DFT results

| Formula | Symmetry | Case | Theory | Result |
|---|---|---|---|---|
| Al2GaNP2 | P3m1 | - | PBE | volume 17.7 Å³/atom |
| L10 NiPd | P4/mmm | +3.6% shear strain between [100] and [001] | PBE | net magnetic moment 0.52 μB/atom |
| YFeNi4C8 | F-43m | - | PBE | density of states within about 0.4 eV of the Fermi level 0.439 states/eV per atom |
| ScInN2 | C2/m | -1% biaxial strain in the (001) plane | PBEsol | calculated smallest direct gap 2.179 eV |